Simulation summary

bare Ru(0001) surface versus an amorphous Si₃N₄ surface with 4.3 NH₂ per nm² and 4.3 NH per nm², initial uptake of tricarbonyl(2,3-dimethylbutadiene)ruthenium after the inhibitor trimethoxy(propyl)silane (100 Pa; a layer with a one-molecule gap in each cell wherever it stays), precursor partial pressure 10 Pa; transition-state theory on optB88-vdW//r2SCAN+rVV10 (no better than guessing on published processes) (remark: r2SCAN+rVV10 missed its lab check on sticking probabilities; first steps on ideal surfaces, not a film's selectivity; one patch of a glass that a learned potential made; the slab has a lower form; this approach missed its lab check on selectivity; uptake on Ru(0001) is rough); log10 of the uptake selectivity for Ru(0001) over Si₃N₄ (ratio of rates) at 150 °C 14.2; log10 of the uptake selectivity for Ru(0001) over Si₃N₄ (ratio of rates) at 250 °C 12.3; log10 of the uptake selectivity for Ru(0001) over Si₃N₄ (ratio of rates) at 350 °C 11.0